DFT results

Within r2SCAN with HSE06 band edges, a HfSi2 contact on InGaAs2 (001) (remark: this method failed a lab check: a barrier's change between two contacts on one III–V crystal; this method failed a lab check: a barrier's change between two nitrides or other such compounds on Si or Ge) is found to have an electron barrier of -0.153 eV and a hole barrier of 0.672 eV. SnO monolayer contacted by Ru (0001) was studied in r2SCAN+rVV10 with HSE06 band edges (remark: this method failed a lab check: a barrier's change between two contacts, against spectra), where its electron barrier equals 1.70 eV and its hole barrier equals 2.29 eV. Within r2SCAN with HSE06 band edges, a Ti5Si3 contact on AlGaSb2 (001) (remark: this method failed a lab check: a barrier's change between two contacts on one III–V crystal; this method failed a lab check: a barrier's change between two nitrides or other such compounds on Si or Ge) is found to have an electron barrier of 0.569 eV and a hole barrier of 0.279 eV. Within r2SCAN+rVV10 with HSE06 band edges, monolayer PtSe2 on Bi(01-12) (remark: this method failed a lab check: a barrier's change between two contacts, against spectra) is found to have an electron barrier of 0.633 eV and a hole barrier of 1.11 eV.